Calculated properties

crystal, space group, case, method, remark, classical (001) in-plane migration barrier (no ZPE) [eV], energy barrier to diffusion parallel to the (001) plane with zero-point vibrational energy from r2SCAN [eV]
Ru2Al3 intermetallic, "I4/mmm, tetragonal", migration of the Ar interstitial, PBEsol on rescaled r2SCAN geometries, "not checked against measurements; the small cell strains the interstitial, raising its energy; the small cell strains the saddle, raising its energy; a lower path may have been missed", 0.55, 0.55
vanadium silicide VSi2, "P6222, hexagonal", migration of the O interstitial, PBEsol on rescaled r2SCAN geometries, not checked against measurements; a lower path may have been missed; by separate channels that join only at a higher energy, 0.30, 0.27
Nb2N, P-31m, F migration by the interstitial mechanism, r2SCAN+rVV10 on rescaled r2SCAN geometries, "not checked against measurements; one hop wasn't confirmed by a DFT saddle, so a barrier may be higher", 0.66, 0.62